Calculated properties

| Crystal | Space group | Case | Theory | Remark | Result |
|---|---|---|---|---|---|
| 4H-SiC | - | beryllium dopant on a silicon site, 4H polytype, charge -1, spin 1/2, on the hexagonal site of Si, about Cs symmetry, nucleus: C with 3 Si at 1.85 to 1.86 Å, with the most spin | r2SCAN on HSE06 geometries | in a test radical the isotropic part was over 25% off the all-electron value | isotropic ¹³C hyperfine coupling a 111 MHz; axial ¹³C hyperfine coupling b (A∥ = a + 2b) 52.2 MHz |
| cubic BN | - | carbon dopant on a nitrogen site, charge +1, C3v symmetry, atom: the defect's C, with 3 B as neighbours | HSE06 at r2SCAN's lattice | the structure may be metastable in r2SCAN | single-atom (Einstein) wavenumber (stiffest axis, with all other atoms held) 968 cm-1 |
| SiH2Cl2* → SiH2Cl* + Cl* on Ni/Si-terminated NiSi(111) with 1.7 preadsorbed CH2CHCH2 per nm² | - | 1.16 nm² cell | harmonic transition-state theory on rev-vdW-DF2 | this method missed its lab check on clean surfaces' barriers; any barrier to entering the layer is left out; the saddle is mainly another motion than the bond's breaking | log10 of the reaction probability per collision from the gas (300 °C, if the layer doesn't block it) -1.3 |
| germanium (100)-(2×1) with a single hydrogen on each dimer atom | - | etch step (*Ge)2(*GeH)GeCl + Cl(g) → (*Ge)2GeCl2 + *GeH• (Cl• breaking the Ge-Ge dimer bond), 1.28 nm² cell | r2SCAN+rVV10 | this method missed its lab check on barriers; a barrierless path may exist; a lower path may exist; its electronic state is in doubt; semilocal DFT tends to lower or remove radicals' barriers; the etchant has already bound at the start; the saddle may be that of another motion; without the halogen atom's spin-orbit coupling | transition-state energy (relative to the separated reactants) -1.46 eV |
| reaction NiCp(NO)* → Ni(cyclo[CCHCHCHCH])(NO)* + H* on Al/Ni-terminated NiAl(110) precovered with 10.7 H per nm² | - | 0.94 nm² cell | harmonic transition-state theory on optB88-vdW//rev-vdW-DF2 | the same calculation in rev-vdW-DF2 missed its lab check on clean surfaces' barriers; the barrier may be too high, as the path starts above the reactants' lowest state; the layer rearranges into a higher form than its reference, and a lower one may exist; may be too fast, as any rise to the separated fragments isn't counted | log10 of the reaction probability per collision from the gas (300 °C, if the layer doesn't block it) -7.2 |
| reaction Cu(iPr-amd)* → Cu(CH3CH(CH2)NC(CH3)NCH(CH3)CH3)* + H* on Al-terminated θ-CuAl2(001) precovered with 16.4 H per nm² | - | 1.83 nm² cell, iPr-amd: N,N'-diisopropylacetamidinate | RPBE//rev-vdW-DF2 | the surface itself rearranges; the layer rearranges into a higher form than its reference, and a lower one may exist; may include a further rebuilding of the surface; any barrier to entering the layer is left out | energy of the transition state relative to the gas-phase reactant -0.15 eV |
| bixbyite In2O3 | Ia-3 | Co on In's site, charge -1, spin 3/2, on the In site with 6 O at a mean 2.19 Å, about C2 symmetry, nucleus: In with 6 O at 2.15 to 2.24 Å, 3.32 Å from the atom with the most spin, mean of 2 alike | PBEsol on HSE06 geometries | the sign means little, as η is near 1 | quadrupole coupling eQVzz/h of ¹¹⁵In -92.9 MHz |
| WN | Pm-3m, No. 221 | oxygen diffusing interstitially, at rest O takes a site of N and pushes that atom out, under 1 bar each of H2O and H2, as if the solution stayed dilute and no compound formed | r2SCAN+rVV10 + harmonic transition-state theory on rescaled r2SCAN geometries and vibrations | not checked against measurements; the lowest interstitial has a host atom off its site, which may take a high barrier to reach; in the undisturbed crystal it would dissolve less, bind to vacancies much more strongly and perhaps move faster; one hop wasn't confirmed by a DFT saddle, so a barrier may be higher; a lower path may have been missed; reaching this path from the most stable site may cost more; beyond the dilute limit, so only a formal value | log10 of the permeability in atoms/(m s) (800 °C) -7.2 |
| hexagonal La2O3 | P-3m1, No. 164 | fluorine dopant on an oxygen site neighboring a zirconium dopant on a lanthanum site, charge +2, on the O site with 6 La at 2.73 Å | r2SCAN | such values missed their lab check | initial-state O 1s binding-energy shift from the perfect crystal (one atom 2.0 Å from the defect's centre) 0.63 eV; initial-state O 1s binding-energy shift from the perfect crystal (one atom 2.1 Å from the defect's centre) 0.58 eV; initial-state O 1s binding-energy shift from the perfect crystal (one atom 2.5 Å from the defect's centre) 0.45 eV; initial-state O 1s binding-energy shift from the perfect crystal (one atom 3.3 Å from the defect's centre, the lower in value of 2 sorts there) 0.17 eV; initial-state O 1s binding-energy shift from the perfect crystal (one atom 3.3 Å from the defect's centre, the higher in value of 2 sorts there) 0.58 eV; initial-state O 1s binding-energy shift from the perfect crystal (one atom 3.5 Å from the defect's centre) 0.57 eV |
| bulk crystalline MgF2 | P42/mnm | etch reaction MgF2(s) + CH3SH(g) → MgF(SCH3)(g) + HF(g) | RPBE//r2SCAN+rVV10 | only r2SCAN+rVV10 has a lab check's verdict | overall reaction energy per atom removed 3.70 eV |
| NH2O⁻-induced rupture of the Si–H bond of SiF3-H in aqueous media | - | 3 further explicit waters, etchant at 1 mol/L, associative path | ωB97M-V/C-PCM//B3LYP-D4 | this method missed its lab check | Gibbs energy barrier at 25 °C (largest rise from the reactants or any minimum reached first, even off the path) 57.5 kJ/mol; log10 of the Eyring rate per bond in s⁻¹ (25 °C, 1 mol/L of etchant) 2.7 |
| MgZnO2:Ga (space group Pmc2₁) with Ga substituting 12.5% of Mg, [Ga_Mg] = 2.6×10²¹ cm⁻³ | - | ordered alloy, periodic array of neutral dopants, at the undoped r2SCAN lattice, no spin-orbit coupling | r2SCAN | the same calculation in HSE06 missed its lab check | optical effective mass along a (undoped host with as many electrons in rigid bands) 0.591 m_e; optical effective mass along b (undoped host with as many electrons in rigid bands) 0.612 m_e; optical effective mass along c (undoped host with as many electrons in rigid bands) 0.599 m_e |